| crystal | symmetry | theory | calculated least direct gap [eV] |
|---|---|---|---|
| La2Fe2S5 | Cmc21 | HSE06 | 2.00 |
| lithium thallium uranium bromide LiTlUBr<sub>6</sub> | P-31c | HSE06 | 2.89 |
| C10H14CoN8O2 | C2/m | HSE06 | 4.31 |
| Br<sub>6</sub>CuSe<sub>2</sub> | P-1 | HSE06 | 1.55 |